1. BaPd₃Cu₂ (P6/mmm), neutral point defect Vac_Ba: DFT (PBEsol) net moment change per monovacancy (ΔM_vac) 0.00 μB
2. Ac₃P₂S(103) surface (Immm): DFT (PBEsol) surface formation energy 0.66 J m⁻²
3. LiCaAlF₆ (P3̄1c): r2SCAN+rVV10 formation energy per atom -3.90 eV atom⁻¹
4. Ag₈CrSb₇S₈ (P1): r2SCAN+rVV10 (remark: the magnetic order is undecided) magnetic moment per atom 0.12 μB per atom
5. Hg₃SeS₂ (Cc): r2SCAN+rVV10 formation energy per atom -0.21 eV atom⁻¹
6. Zn3Te2Se (Imm2): r2SCAN+rVV10 theoretical smallest valence-to-conduction band separation at the same k-point 1.61 eV
7. CeCuPN (P4/nmm): r2SCAN meta-GGA formation energy per atom -1.05 eV atom⁻¹
8. scheelite CaWO₄(001) surface: r2SCAN+U ionization potential 7.86 eV